Calculated properties

formula; system; method; Bader charge of Rh (ground state) [e]; Bader charge of Rh (with the core hole, counting its charge) [e]
adsorbate-free Rh(111); "surface Rh atom (bonded to 9 Rh, and to Zr of the adsorbate; 0.1 Å below the adsorbate-free surface's top heavy atom) beside intact adsorbed ZrCl4, 1.01 nm⁻² coverage"; r²SCAN on r²SCAN+rVV10 geometries; -0.32; -0.38